First-principles data

Compound & Space group & System & Method & Remark & Result \\
\hline
Cu_i in amorphous TiSi₂O₆ & - & net charge +2, Fermi energy at midgap, cell average over ground-state sites & r²SCAN & not checked against measurements; a learned potential made the glass & solution energy (against bulk Cu) 1.39 eV; solution energy (against a free Cu atom) -2.51 eV \\
single Al interstitial in borosilicate glass containing four B per 15 Si atoms & - & net charge +2, Fermi energy at midgap, cell average over ground-state sites & DD-PBE0 on r2SCAN geometries & not checked against measurements; the glass is a bond-switching model & solution energy (against a free Al atom) -1.40 eV \\
an extra Cu atom in amorphous Ta2N & - & relaxed from the largest voids, mean over sites & PBEsol on r2SCAN geometries & not checked against measurements; a learned potential made the glass; the glass settled further at some sites & solution energy (against bulk Cu) -0.20 eV \\
NiAl & Pm-3m & Co on Ni's site & RPBE on r2SCAN geometries & not checked against measurements & solution energy (against bulk Co and bulk Ni) 0.25 eV \\
V2AlC & P63/mmc & interstitial Si & optB86b-vdW on r2SCAN geometries & not checked against measurements & solution energy (against bulk Si) 2.83 eV \\
molybdenum disilicide (MoSi₂) & I4/mmm & point defect Ru_Mo & optB86b-vdW on r2SCAN geometries & not checked against measurements; may not be converged with the cell's size & solution energy (against bulk Ru and bulk Mo) 0.56 eV \\
organosilicate glass (SiCOH) with two methyl groups to three Si (modelled as Si27C18O45H54) & - & one triplet O2 molecule, at one cell's lowest site, centred 2.62 Å from the nearest atom of the undisturbed glass, closest contact O to H 2.61 Å & rev-vdW-DF2 on r2SCAN+rVV10 geometries & not checked against measurements; the glass is a bond-switching model; the search can miss sites where the gas takes an electron or reacts & solution energy (from the free gas, negative if bound) -0.17 eV \\
platinum dialuminide (PtAl₂) & Fm3̄m & bound F–vacancy pair, with the vacancy on the Pt site,, F coordination: 2 Al, incl. E_f(V_Pt) vs. elemental Pt, F source: F₂ gas & RPBE on rescaled r2SCAN geometries & not checked against measurements & solution energy (without zero-point energy) -0.03 eV; solution energy (with zero-point energy from r2SCAN) -0.01 eV \\
In_i in amorphous Al₂O₃ & - & charge state 0, averaged over the lowest-energy site in each cell & r2SCAN+rVV10 on r2SCAN geometries & not checked against measurements; a learned potential made the glass & solution energy (against bulk In) 2.54 eV; solution energy (against a free In atom) -0.10 eV \\
In_i in a-Si:H ([H] = 10 at.%) & - & net charge +3, Fermi energy at midgap, cell average over ground-state sites & r2SCAN+rVV10 on r2SCAN geometries & not checked against measurements; a learned potential made the glass; charge or spin leaves the guest in some cells & solution energy (against bulk In) 1.56 eV; solution energy (against a free In atom) -1.09 eV \\
an extra Cu atom in amorphous ZrSiO4 & - & charge +2, Fermi level at mid-gap, mean over cells' lowest sites & r2SCAN+rVV10 on r2SCAN geometries & not checked against measurements; a learned potential made the glass & solution energy (against bulk Cu) 0.90 eV; solution energy (against a free Cu atom) -3.23 eV \\
AlTiN₂ & I4₁/amd & point defect Agᵢ, ordered phase of the alloy & optB86b-vdW on r2SCAN geometries & not checked against measurements & solution energy (against bulk Ag) 11.50 eV \\
low-density non-crystalline SiO₂ & - & one H2O molecule, most stable site in a single supercell, center 2.99 Å from the nearest unperturbed host atom, shortest guest–host distance d(H–O) = 2.39 Å & rev-vdW-DF2 on r2SCAN+rVV10 geometries & not checked against measurements; the glass is a bond-switching model & solution energy (from the free gas, negative if bound) -0.47 eV \\
molybdenum monocarbide (MoC) & P6̄m2 & point defect Cu_C, Δμ_i ≤ 0 and vacancy E_f ≥ 0 as the only bounds on the rich limits, no limits from other compounds & PBEsol on r2SCAN geometries & not checked against measurements & solution energy (Mo-rich, Cu from bulk Cu) 5.09 eV; solution energy (C-rich, Cu from bulk Cu) 5.54 eV \\
Hf & P63/mmc & interstitial H, most stable site, H taken from H2 gas & PBEsol on rescaled r2SCAN geometries & - & solution energy (without zero-point energy) -0.44 eV; solution energy (with zero-point energy from r2SCAN) -0.37 eV \\
Si₄O₅N₂ (amorphous) & - & one Kr atom, most stable site in a single supercell, center 2.86 Å from the nearest unperturbed host atom, shortest guest–host distance d(Kr–O) = 2.96 Å & r2SCAN+rVV10 & not checked against measurements; a learned potential made the glass & solution energy (from the free gas, negative if bound) 0.03 eV; zero-point correction to the solution energy 0.01 eV \\
amorphous carbon hydrogenated to 36 at.% H (model composition C₉₆H₅₄) & - & one Xe atom, most stable site in a single supercell, center 2.94 Å from the nearest unperturbed host atom, shortest guest–host distance d(Xe–H) = 2.96 Å & PBE0-D3(BJ) on r2SCAN+rVV10 geometries & not checked against measurements; the glass is a bond-switching model & solution energy (from the free gas, negative if bound) -0.47 eV \\
amorphous Si2N2O & - & one H2O molecule, at one cell's lowest site, centred 3.14 Å from the nearest atom of the undisturbed glass, closest contact H to N 2.48 Å & r2SCAN on r2SCAN+rVV10 geometries & not checked against measurements; a learned potential made the glass; for the intact gas, which may also react with the glass & solution energy (from the free gas, negative if bound) -0.40 eV \\
Ti_i in amorphous W₂N & - & geometry-optimized from the largest cavities, site average & PBEsol on r2SCAN geometries & not checked against measurements; a learned potential made the glass; the glass settled further at some sites & solution energy (against bulk Ti) -1.95 eV \\
Ti₂CN & I4₁/amd & point defect Coᵢ, ordered phase of the alloy & PBEsol on r2SCAN geometries & not checked against measurements & solution energy (against bulk Co) 5.33 eV \\
rhodium aluminide (RhAl) & Pm3̄m & point defect Clᵢ, ground-state configuration, Cl adjacent to 2 Al and 4 Rh, Cl₂ gas as the Cl reservoir & RPBE on rescaled r2SCAN geometries & not checked against measurements; the small cell strains the interstitial, raising its energy & solution energy (without zero-point energy) 6.82 eV; solution energy (with zero-point energy from r2SCAN) 6.88 eV \\
Tl_i in amorphous InGaZnO₄ & - & net charge +3, Fermi energy at midgap, cell average over ground-state sites & HSE06 on r2SCAN geometries & not checked against measurements; a learned potential made the glass & solution energy (against a free Tl atom) -2.83 eV \\
extra In atom in porous OSG (SiCOH) with CH3:Si = 2:3 & - & net charge +1, Fermi energy at midgap, cell average over ground-state sites & HSE06 on r2SCAN geometries & not checked against measurements; the glass is a bond-switching model & solution energy (against a free In atom) -1.60 eV \\
additional Bi atom in carbon-doped oxide (SiCOH) with one methyl per Si atom & - & net charge +2, Fermi energy at midgap, cell average over ground-state sites & PBEsol on r2SCAN geometries & not checked against measurements; the glass is a bond-switching model & solution energy (against bulk Bi) 5.38 eV; solution energy (against a free Bi atom) 2.48 eV \\
non-crystalline SiCN hydrogenated to 21 at.% H (cell formula Si₄₆N₃₂C₂₆H₂₈) & - & one HF molecule, most stable site in a single supercell, center 2.07 Å from the nearest unperturbed host atom, shortest guest–host distance d(H–N) = 1.44 Å & r2SCAN on r2SCAN+rVV10 geometries & not checked against measurements; the glass is a bond-switching model; for the intact gas, which may also react with the glass & solution energy (from the free gas, negative if bound) -0.78 eV \\
cobalt (Co) & P6₃/mmc & point defect Oᵢ, ferromagnetic, energetically preferred site, O with 6 Co neighbors, O referenced to gas-phase O₂ & r2SCAN on rescaled RPBE geometries & the same calculation in RPBE missed its lab check on heats of solution; this functional tends to overestimate metals' moments & solution energy (without zero-point energy) -0.34 eV; solution energy (with zero-point energy from RPBE) -0.31 eV \\
TiTaN2 & I41/amd & interstitial W, an ordered alloy & r²SCAN & not checked against measurements & solution energy (against bulk W) 9.06 eV \\
OSG network (SiCOH) of composition Si₃₀C₁₀O₅₅H₃₀ with a third as many CH3 groups as silicon atoms & - & one NH3 molecule, min.-energy site, 1 cell, d(center–nearest atom) = 2.68 Å in pristine glass, min. contact d(H···H) = 2.51 Å & r2SCAN+rVV10 & not checked against measurements; the glass is a bond-switching model & solution energy (from the free gas, negative if bound) -0.46 eV; zero-point correction to the solution energy 0.06 eV \\
Mo2N & I41/amd & W on Mo's site, rich limits set by the pure elements or spontaneous vacancies, ignoring other compounds & optB86b-vdW on r2SCAN geometries & not checked against measurements; the host's order may not be its lowest; the perfect host can distort, which makes this less sure; may not be converged with the cell's size & solution energy (Mo-rich, W from bulk W) -0.44 eV; solution energy (N-rich, W from bulk W) -0.69 eV \\
TiSi2 & Fddd & Fe on Si's site & RPBE on r2SCAN geometries & not checked against measurements & solution energy (against bulk Fe and bulk Si) 1.36 eV \\
Ir_i in amorphous HfSiO₄ & - & net charge -1, Fermi energy at midgap, cell average over ground-state sites & HSE06 on r2SCAN geometries & not checked against measurements; a learned potential made the glass & solution energy (against a free Ir atom) -2.27 eV \\
amorphous HfSiO4 & - & one N2 molecule, at one cell's lowest site, centred 2.97 Å from the nearest atom of the undisturbed glass, closest contact N to O 2.84 Å & r2SCAN+rVV10 & not checked against measurements; a learned potential made the glass & solution energy (from the free gas, negative if bound) -0.34 eV; zero-point correction to the solution energy 0.04 eV \\